* amorphous HfO2 with 6.7 OH per nm², reaction O-H* + Y(MeCp)3 → O-Y(MeCp)2* + MeCpH (Y(MeCp)3 = tris(methylcyclopentadienyl)yttrium), 1.19 nm² cell: ωB97M-V//r²SCAN+rVV10 (remark: r2SCAN+rVV10 missed its lab check on barriers; a lower path may exist; crowded by its periodic images; one patch of a glass that a learned potential made) activation energy from the adsorbed state 0.94 eV
* clean TiN(100) surface, reaction Ru(tmm)(CO)3 → Ru(tmm)(CO)2* + CO* (Ru(tmm)(CO)3 = tricarbonyl(trimethylenemethane)ruthenium) at a full inhibitor layer of butanoic acid (bound by nPrCOOH → C4H7O2* + ½ H2; 5.6 per nm²), less one molecule per cell,, 1.78 nm² supercell: rev-vdW-DF2//r²SCAN+rVV10 (remark: not checked against measurements; a higher saddle may lie on the way; from a constrained structure, not a true saddle; its electronic state is in doubt) activation energy from the adsorbed state 2.84 eV
* a-SiO$_{2}$ with 4.1 F/nm², reaction RuCp2 → Ru(C5H5)* + C5H5* (opening one of the surface's Si-O bonds; RuCp2 = bis(cyclopentadienyl)ruthenium), 1.45 nm² supercell: optB88-vdW//r²SCAN+rVV10 (remark: r2SCAN+rVV10 missed its lab check on barriers; one patch of a glass that a learned potential made; the slab has a lower form) activation energy from the adsorbed state 3.25 eV, transition-state level, with the zero of energy at the separated reactants 2.44 eV